[r2SCAN] monoclinic Ga3AlN2As2 [Cm, monoclinic], neutral As_Ga (site 2 of 3), vs. pure elements, 32 atoms/cell: energy of formation = 2.1 eV
[r2SCAN] orthorhombic ordered RuCl2.5I0.5 [Amm2, orthorhombic], Pt_Ru, 1 out of 8 (remark: doubtful: it includes the strain energy of another functional's geometry): substitution energy = 0.7 eV
[LDA] trigonal KNaCu2Te2 [P-3m1, trigonal], (11-20) surface plane, film thickness 11.0 Å: electron affinity χ = 3.2 eV
[r2SCAN] Ni4Zn [R-3m], (10-11) surface, 4.3 Å film: net magnetic moment μ = 0.6 μB/atom
[r²SCAN+SOC] monoclinic NbW4 [C2/m, monoclinic], (1 0 0) surface plane, film thickness 13.0 Å: density of states within about 0.2 eV of the Fermi energy = 0.567 states/eV per atom
[r2SCAN] orthorhombic SrMgZn2F8 [Cmmm, orthorhombic], (0 1 0) surface plane, film thickness 7.0 Å: IP = 8.1 eV
[HSE06] triclinic SnSi8C [P1, triclinic]: computed gap between the highest occupied and lowest unoccupied levels = 0.041 eV
[SevenNet-0 (machine-learned potential)] monoclinic YLuBiSbO8 [C2, monoclinic]: average volume per atom = 13 Å³/atom
[r²SCAN+rVV10] hexagonal germanium(II) iodide [P63mc, hexagonal], Ga_Ge, 1 out of 8: substitution energy = 0.0 eV
[LDA] tetragonal Au2Sn [I4/mmm, tetragonal]: average volume per atom = 19 Å³/atom
[r²SCAN+rVV10] triclinic MnAsSe2S2 [P-1, triclinic]: density = 4.689 g cm⁻³, average nearest-neighbor distance = 2.395 Å, unit cell dimension a = 6.155 Å, b = 6.959 Å, c-axis lattice parameter = 7.025 Å, average distance between Se and its 3 nearest neighbours = 2.515 Å
[MACE-MPA-0 (machine-learned potential)] tetragonal La4Ru4SnGeSi2 [I4mm, tetragonal]: transverse acoustic velocity v_T in polycrystalline form = 2.172 km/s, Debye temperature from elastic constants = 253.2 K